Simulation summary

At the rMS-RPBEl level, tetragonal hafnium palladium nickel germanide (HfPd₂NiGe₂) (space group P4̄m2) shows an average DOS within approximately ±0.2 eV of the Fermi level of 0.665 states/eV per atom.

At the HISS level, orthorhombic palladium sulfide (Pd₃S) (space group Cmcm) (+3% uniaxial deformation along [100]) shows a theoretical VBM–CBM gap of 0.00 eV.

At the WC level, InAlB2As4 (space group I-42m) shows a hole effective mass (harmonic mean over directions) of 0.145 m0.

At the DFT-r2SCAN level, CaMg2Ag4 (space group I4/mmm) (remark: doubtful) shows an average DOS within approximately ±0.2 eV of the Fermi level of 0.339 states/eV per atom.

At the DFT-r2SCAN level, rhombohedral Mg₄Mn₃S₆Se (space group R3m) (in the unit cell of Mg₄Hg₃S₆Se) shows a net magnetization of 1.07 μ_B/atom.

At the revM06 level, C2H4Sb4 (space group Cc) (at 4.5 GPa) shows a theoretical VBM–CBM gap of 1.43 eV.

According to DFT (LDA), InGaBi2 (space group P3m1) has an average DOS within approximately ±0.2 eV of the Fermi level of 0.091 states/eV per atom.

According to GFN1-xTB (tight binding), tetragonal Cu₈Ga intermetallic (space group I4/mmm) (-1% uniaxial deformation along [001]) has a volume of 14.5 Å3/atom.

According to MACE-MPA-0 (machine-learned potential), trigonal lead tin cadmium selenide (Pb₃SnCd₂Se₆) (space group P3̄m1) has a lowest zone-center optical phonon frequency (negative if imaginary) of 12.41 cm^-1.

At the MACE-MPA-0 (machine-learned potential) level, HfTiAg (space group P4/nmm) shows a lowest zone-center optical phonon frequency (negative if imaginary) of 74.71 cm^-1.

At the DFT-HSE06 level, LiAl2IO6 (space group R3) shows a theoretical VBM–CBM gap of 4.35 eV.

According to DFT-r2SCAN, TiCoCuIr (space group F-43m) (remark: doubtful) has an enthalpy of formation of -0.24 eV/atom.